ZrAg (P4/nmm), cell parameters taken from TiAg by r²SCAN → mean distance to the nearest neighbour 2.816 Å, mean distance from the Zr site to its 12 nearest neighbours 2.940 Å
ReAg2Cl6 (R-3), -2.4% biaxial strain parallel to (0001) by MS2 → net magnetic moment 0.33 μB per atom